{"formula": "Cd2Zn4S2TeSe3", "sg": "C2, no. 5", "xc": "HSE06 hybrid DFT", "ΔE_mix vs. C222 CdZn2STe2 and C222 CdZn2SSe2 [meV atom⁻¹]": 8.890}